Simulation summary

Formula; System; Functional; Hole effective mass (harmonic mean over directions) [m0]; E_strained − E_unstrained [meV per atom]; Average in-plane stress (σxx + σyy)/2 (tensile > 0) [GPa]
NaCl-type strontium monotelluride; +3% biaxial strain in the (001) plane; DFT (PBEsol); 0.337; 16.73; 2.314